Relaxed structures from a DFT study of the gas-phase ligand exchange MoO2(acac)2 + Al(CH3)3 → MoO2(acac)(CH3) + Al(acac)(CH3)2; acac: acetylacetonate

They can include metastable forms and fragments. Learned potentials proposed many of the starting structures.

A free molecule (6 C, 10 H, 1 Mo and 4 O atoms, singlet), relaxed in ωB97X-D3(BJ):
21
pbc="F F F"
Mo 1.465 -0.566 -1.282
C 3.142 -0.975 -0.036
H 3.418 -0.069 0.523
H 3.982 -1.291 -0.673
H 2.889 -1.777 0.672
C -2.74 0.685 -1.73
H -3.578 1.001 -1.096
H -3.024 -0.211 -2.303
H -2.504 1.477 -2.457
C -1.506 0.378 -0.93
O -0.494 0.003 -1.612
C -1.49 0.501 0.463
H -2.39 0.826 0.982
C -0.334 0.213 1.199
C -0.322 0.347 2.697
H -0.051 -0.624 3.138
H 0.462 1.065 2.983
H -1.29 0.678 3.095
O 0.769 -0.174 0.682
O 2.199 0.564 -2.271
O 1.397 -2.053 -2.043

The products' complex (1 Al, 13 C, 23 H, 1 Mo and 6 O atoms, singlet), relaxed in ωB97X-D3(BJ):
44
pbc="F F F"
Mo -2.149 -0.586 1.853
C 1.347 -3.073 0.872
H 2.074 -2.247 0.834
H 1.622 -3.828 0.126
H 1.372 -3.506 1.883
C -0.01 -2.488 0.608
O -0.521 -1.819 1.571
C -0.65 -2.672 -0.62
H -0.152 -3.245 -1.4
C -1.953 -2.207 -0.833
C -2.667 -2.482 -2.126
H -2.099 -3.153 -2.783
H -3.657 -2.911 -1.91
H -2.83 -1.521 -2.64
O -2.62 -1.535 0.025
C 2.547 4.405 -0.294
H 3.418 4.454 -0.966
H 1.736 4.978 -0.769
H 2.8 4.857 0.674
C 2.113 2.972 -0.164
O 1.839 2.377 -1.265
C 2.05 2.357 1.096
H 2.302 2.948 1.976
C 1.78 0.989 1.269
C 1.933 0.346 2.616
H 2.853 -0.261 2.609
H 1.082 -0.324 2.796
H 2.003 1.089 3.421
O 1.46 0.205 0.305
O -2.808 -1.251 3.235
O -1.236 0.765 2.25
Al 0.935 0.772 -1.369
C 1.722 -0.386 -2.734
H 1.239 -1.378 -2.757
H 1.611 0.046 -3.744
H 2.801 -0.551 -2.569
C -3.848 0.483 1.15
H -3.58 1.013 0.224
H -4.147 1.21 1.921
H -4.671 -0.217 0.95
C -0.965 1.249 -1.333
H -1.207 1.801 -0.408
H -1.202 1.921 -2.177
H -1.665 0.403 -1.402

The reactants' complex (1 Al, 13 C, 23 H, 1 Mo and 6 O atoms, singlet), relaxed in ωB97X-D3(BJ):
44
pbc="F F F"
Mo -1.388 0.908 -0.202
C -1.238 -0.689 -4.352
H -1.996 -0.037 -4.813
H -1.292 -1.69 -4.798
H -0.254 -0.242 -4.558
C -1.458 -0.708 -2.864
O -1.418 0.416 -2.283
C -1.71 -1.926 -2.193
H -1.706 -2.854 -2.764
C -2.06 -1.973 -0.851
C -2.411 -3.255 -0.161
H -1.683 -3.413 0.651
H -3.403 -3.156 0.305
H -2.402 -4.111 -0.847
O -2.13 -0.929 -0.091
C 1.498 3.892 -1.286
H 0.904 4.302 -2.117
H 1.269 4.492 -0.391
H 2.568 3.972 -1.515
C 1.081 2.473 -1.031
O -0.2 2.344 -0.814
C 1.988 1.438 -1.032
H 3.035 1.67 -1.222
C 1.63 0.086 -0.755
C 2.686 -0.984 -0.721
H 2.337 -1.856 -1.293
H 2.802 -1.303 0.327
H 3.655 -0.637 -1.103
O 0.454 -0.276 -0.517
O -2.799 1.772 -0.322
O -0.988 0.948 1.466
Al 0.111 0.246 2.913
C 0.004 -1.704 2.564
H 0.579 -2.278 3.314
H -1.041 -2.058 2.627
H 0.392 -1.984 1.568
C 1.853 1.136 2.553
H 1.72 2.17 2.184
H 2.504 0.618 1.829
H 2.429 1.216 3.493
C -0.835 0.891 4.52
H -0.871 1.994 4.57
H -1.878 0.53 4.564
H -0.34 0.547 5.446

The reactants' complex (1 Al, 13 C, 23 H, 1 Mo and 6 O atoms, singlet), relaxed in ωB97X-V:
44
pbc="F F F"
Mo -1.358 0.898 -0.241
C -1.359 -0.705 -4.392
H -2.127 -0.042 -4.822
H -1.438 -1.703 -4.842
H -0.377 -0.265 -4.63
C -1.527 -0.732 -2.897
O -1.451 0.389 -2.311
C -1.771 -1.95 -2.222
H -1.802 -2.877 -2.794
C -2.066 -1.992 -0.864
C -2.407 -3.269 -0.158
H -1.655 -3.432 0.633
H -3.383 -3.157 0.341
H -2.429 -4.128 -0.841
O -2.089 -0.946 -0.103
C 1.514 3.904 -1.275
H 0.957 4.302 -2.138
H 1.228 4.502 -0.394
H 2.594 4.004 -1.449
C 1.111 2.478 -1.041
O -0.181 2.327 -0.886
C 2.032 1.455 -1.002
H 3.085 1.702 -1.142
C 1.675 0.089 -0.779
C 2.741 -0.971 -0.727
H 2.402 -1.859 -1.283
H 2.861 -1.268 0.329
H 3.708 -0.62 -1.113
O 0.491 -0.289 -0.604
O -2.774 1.759 -0.312
O -0.897 0.928 1.413
Al 0.135 0.253 2.945
C 0.055 -1.703 2.597
H 0.624 -2.273 3.356
H -0.987 -2.074 2.64
H 0.466 -1.979 1.607
C 1.891 1.142 2.649
H 1.777 2.204 2.358
H 2.531 0.665 1.883
H 2.477 1.141 3.588
C -0.908 0.92 4.485
H -0.953 2.024 4.515
H -1.951 0.553 4.475
H -0.467 0.595 5.446
